First-principles data

At the r2SCAN+rVV10 level, a regular Si-Si bond near the interface of SiO2 on Si0.75Ge0.25(001) strained to Si (1.6 Å into the Si0.75Ge0.25 from interface 1, total charge 0, reaction: Si-Si + H2S → Si-SH + H-Si) (remark: one path at one site in one model; an end point may not be fully relaxed; the products have a lower arrangement; not checked against measurements) shows a FS energy referenced to the separated reactants, neutral site and gas-phase H2S of 1.47 eV.